formula  system  theory  remark  result
α-cristobalite SiO2(101) with 4.9 single silanols per nm²  band of the bend of OH bonded to Si (mixed with the Si-O stretch of OH bonded to Si; the lower in wavenumber of 2 such; 2 modes per cell) at the reacting site before the step O-H* + MoOCl4 → O-MoOCl3* + HCl, 1.6 nm² cell  PBEsol  not checked against measurements  infrared intensity (per cell, field normal to the surface) 180 km/mol
clean (2 × 1) Si(001) surface  band of the wag of PH2 bonded to Si (one mode per cell) at the reacting site after the step PH3(g) → PH2* + H* (at the two atoms of one dimer (bare Si and bare Ge)), 2.4 nm² surface cell  PBEsol  not checked against measurements; the product may have lower forms; rough, from few k-points  infrared intensity (per cell, summed over both in-plane directions) 64 km/mol